First-principles data

When the germanium-germanium pair (Ge_Zr–Ge_Zr) in m-ZrO₂ (ground-state structure at each charge state q) is calculated with HSE06 (remark: the supercell may bias an open shell's anisotropy; its two charges lie on unlike sites or axes; not checked against measurements), the thermodynamic transition level ε(+1/0) relative to the valence band maximum at a hydrostatic volumetric strain of -1.5% is 0.823 eV, the thermodynamic transition level ε(+1/0) relative to the valence band maximum at a hydrostatic volumetric strain of +1.5% is 0.815 eV, the ε(+1/0) − E_VBM at -2% biaxial (001) strain is 1.010 eV, the ε(+1/0) − E_VBM at +2% biaxial (001) strain is 0.660 eV, the thermodynamic transition level ε(+1/0) relative to the valence band maximum, uniaxial stress along [100] giving -1% strain is 0.806 eV and the thermodynamic transition level ε(+1/0) relative to the valence band maximum, uniaxial stress along [100] giving +1% strain is 0.786 eV.